compound  case  method  remark  adsorption energy before reaction (negative if bound) [eV]  reaction energy (from the separated reactants to the separated products) [eV]  reaction energy (from the separated reactants to the adsorbed products, before desorption) [eV]  desorption energy of the gaseous product [eV]
Cl-covered Si0.75Ge0.25(001)-2×1, strained to the lattice of Si (−1.0%)  reaction H(g) + Cl* → HCl(g) (abstraction by a radical) at a surface Si atom, 2.36 nm² cell  HSE06-D3(BJ)//r²SCAN+rVV10 with a ωB97M-V cluster correction  not checked against measurements; one random arrangement of the alloy  0.01  -0.28  -0.56  0.28